Simulation summary

* WSe2, doped with 10^18.3 cm⁻³ Nb, grown at 480 °C with anion share 0: VASP (PBEsol with hybrid band edges) (remark: an upper limit) common logarithm of the compensating charge per cubic centimetre 12
* GaAs doped to 10^17.4 cm⁻³ with zinc, grown at 700 °C in 10^−1 bar of hydrogen with the anion chemical potential a fraction 0.38 of the way from the anion-poor to the anion-rich limit, and subsequently annealed at 400 °C: HSE (33% exact exchange) defect energies with PBEsol corrections in mass action (remark: an upper limit) common logarithm of the compensating charge per cubic centimetre 12
* GeO2, doped with 10^15.3 cm⁻³ Al and 10^17.8 cm⁻³ Si, grown at 950 °C with anion share 1 and 10^0 bar of hydrogen, annealed at 950 °C: our DFT code (r²SCAN) (remark: hydrogen from H2 or its compound with the anion, whichever gives it the lower chemical potential; an upper limit) common logarithm of the compensating charge per cubic centimetre 12
* SnSe:K (N_K = 10^15.3 cm⁻³, T_growth = 320 °C, anion share = 1): VASP (PBEsol with hybrid band edges) (remark: an upper limit) common logarithm of the compensating charge per cubic centimetre 12